Computed values

Task: estimate the r2SCAN+rVV10 result for the reaction O-H* + AlMe2(OiPr) → O-AlMe2* + iPrOH (AlMe2(OiPr) = isopropoxodimethylaluminium) at a full inhibitor layer of bis(dimethylamino)dimethylsilane (bound by SiMe2(NMe2)2 + H* → SiC4H12N* + C2H7N; 1.8 per nm²), less one molecule per cell, on amorphous Al2O3 with 7.2 OH per nm² (1.11 nm² cell) (remark: one patch of a glass that a learned potential made; the slab has a lower form).
Answer: qB(reacting Al, TS) from Bader charge analysis 2.47 e

Q: What does r2SCAN+rVV10 give for the etch step *AlF2 + *F → AlF3(g) (the Al is an adatom, and takes F from the terrace) on NiAl(110) surface carrying 1.1 F atoms per nm² on its terrace (0.92 nm² cell)?
A: The Bader charge of the reacting Al atom in the activated complex is 2.18 e and the Bader charge of the reacting F atom in the activated complex is -0.91 e.

Task: estimate the r2SCAN+rVV10 result for the reaction O-AlEt2* → O-AlHEt* + CH2=CH2 (β-hydride elimination; following O-H* + AlEt3 → O-AlEt2* + C2H6; the grafted Al is bonded to one O and one OH of the surface) on α-cristobalite SiO2(101) with 4.9 single silanols per nm² (1.63 nm² cell).
Answer: net charge of the reacting Al atom from Bader analysis of the transition state 2.42 e and net charge of the reacting H atom from Bader analysis of the transition state -0.54 e